beta-brass (CuZn) in Pm-3m / PBEsol / λ⟨ω²⟩ 76 meV² / ω_log 11.5 meV